DFT results

monoclinic Ba2GeO2S2 (No. 11), (010) slab, 12.2 Å slab
functional: MACE-MPA-0+D3(BJ) (machine-learned potential)
surface energy: 0.64 J/m2